At the DFT-LDA level, monoclinic Ga2O3 (#9) shows a mean distance from the O site to its first shell of neighbours of 1.867 Å.
According to GGA-PBEsol, BaSeO (Cc) has a mean distance from the O site to its first shell of neighbours of 1.879 Å.